Simulation summary

r2SCAN run on SiC (P63mc), wurtzite structure, in shear on (0001) along [1-100], other stresses relaxed (remark: this method missed its lab check) finished: theoretical shear strength at the first true-stress peak = 36.7 GPa, ratio of ideal shear strength to shear modulus = 0.222